| Formula | Space group | Theory | Bulk elastic modulus [GPa] |
|---|---|---|---|
| Ni9SiSb2 | P-3m1 | r²SCAN | 202 |
| ZnLaCsTe3 | Cmcm | r2SCAN+rVV10 | 20 |